First-principles data

crystal, system, theory, result
first intermediate in the aqueous cleavage of the Ge-N bond of GeF3-NHGe(OH)3 (a cluster model of the oxidised surface of a nitride of Ge) by H3PO4, "3 further explicit waters, etchant at 1 mol/L, associative path; at this point: adduct", ωB97M-V/SMD//B3LYP-D4, Ge–N(leaving group) Wiberg bond index 0.85; intrinsic atomic orbital (IAO) charge on the Ge center 1.83 e; IAO charge on the leaving N -1.09 e; bond order (Wiberg) of the new Ge–O linkage 0.45
the third transition state in the aqueous cleavage of the Ge-N bond of GeF3-NHGe(OH)3 (a cluster model of the oxidised surface of a nitride of Ge) by acid hydrolysis with H3O⁺, "3 further explicit waters, etchant at 1 mol/L, associative path; at this point: H transfer", ωB97M-V/SMD//B3LYP-D4, Ge–N(leaving group) Wiberg bond index 0.58; intrinsic atomic orbital (IAO) charge on the Ge center 1.89 e; IAO charge on the leaving N -0.89 e
the fourth transition state in the aqueous cleavage of the Ge-N bond of GeF3-NH2 (a cluster model of the oxidised surface of a nitride of Ge) by acid hydrolysis with H3O⁺, "3 further explicit waters, etchant at 1 mol/L, associative path; at this point: Ge-N breaks and 2 H transfers", ωB97M-V/SMD//B3LYP-D4, Ge–N(leaving group) Wiberg bond index 0.09; intrinsic atomic orbital (IAO) charge on the Ge center 1.88 e; IAO charge on the leaving N -0.84 e